Task: estimate the r²SCAN+D3(BJ) result for ZrPtS2Se2 (Pm).
Answer: mean spacing of neighbouring layers 5.865 Å

Task: estimate the PBE+D3(BJ) result for ZrHf2Se4Te2 (C2/m).
Answer: mean spacing of neighbouring layers 6.307 Å

Task: estimate the PBE+D3(BJ) result for HfTaS2Se2 (P2/m).
Answer: mean spacing of neighbouring layers 5.947 Å

Q: What does r²SCAN+D3(BJ) give for ordered InTe0.5Se0.5 (C2/m)?
A: The mean spacing of neighbouring layers is 4.724 Å.